compound & case & functional & remark & result \\
\hline
H/Si(111) at a coverage of one H on every top-layer Si atom & etch step (*Si)SiBr3 + H(g) → *Si• + SiHBr3(g) (H• breaking the last Si-Si back bond), 1.15 nm² cell & r2SCAN+rVV10 & - & change in supercell dipole along the outward surface normal, from the pre-reaction surface to the post-reaction surface free of gaseous products 0.17 e Å \\
iron adatom on silver (111) & unreacted with the surface & r2SCAN+rVV10 & this method missed its lab check & energy gain on adsorption of an isolated atom, E(slab) + E(free atom) − E(adatom/slab) 2.42 eV \\